Computed values

C₆H₁₆B₂Cl₄N₂ [P-1, no. 2], +4.5% biaxial strain parallel to (001), zero out-of-plane strain / HSE06+D3 / theoretical band gap 7.32 eV
TaTiMn₄B₂ (tantalum titanium manganese boride) [Amm2, no. 38], +2.4% uniaxial deformation along [100] / DFT-r2SCAN (remark: doubtful) / V/N 11.7 Å3/atom